{"formula": "4H-silicon carbide", "sg": "P6_3mc", "case": "H-B pair (H_{i}–B_{C})", "xc": "HSE06 hybrid DFT", "metastable transition level above valence band (-1/-2) [eV]": 2.30, "metastable transition level below conduction band (-1/-2) [eV]": 0.85}
{"formula": "Ti2Ta2C3", "sg": "C2/m", "case": "C diffusing interstitially, path: the easiest that leads in all three directions", "xc": "r²SCAN on a learned potential's paths", "migration barrier in all three directions [eV]": 4.70}